Simulation summary

1. Bi₂Sr₄Se in No. 55: r²SCAN shear modulus 18 GPa, Young's modulus 44 GPa
2. Ir₄CuSr₅O₁₈ in No. 1: r²SCAN shear modulus 29 GPa, Young's modulus 74 GPa
3. ZnGeWO₆ in No. 149: r²SCAN shear modulus 59 GPa, Young's modulus 157 GPa
4. Co₁₆Si₁₅As in No. 146: r²SCAN shear modulus 126 GPa, Young's modulus 322 GPa